| formula | space group | method | remark | highest zone-center phonon [cm⁻¹] |
|---|---|---|---|---|
| YSc2N3 | Immm | DFT-PBEsol | without LO-TO splitting | 548 |